Compound  Symmetry  System  Functional  Remark  Result
dimolybdenum carbide (Mo2C)  #60  indium impurity atoms dissolved, element-rich limits at μi = μi(pure element) or where a vacancy formation energy reaches zero, other compounds neglected  PBEsol on r2SCAN geometries  the same calculation in r2SCAN missed its lab check  equilibrium Ea for Mo-vacancy-assisted diffusion from the ground-state site, Mo-rich 5.50 eV; Q (V_Mo mechanism, equilibrium, C-rich, from the most stable site) 5.20 eV
molybdenum phosphide (MoP)  #187  lithium impurity atoms dissolved, element-rich limits at μi = μi(pure element) or where a vacancy formation energy reaches zero, other compounds neglected  RPBE on r2SCAN geometries  the same calculation in r2SCAN missed its lab check; this route is in doubt  equilibrium Ea for Mo-vacancy-assisted diffusion from the ground-state site, Mo-rich 5.68 eV; Q (V_Mo mechanism, equilibrium, P-rich, from the most stable site) 4.42 eV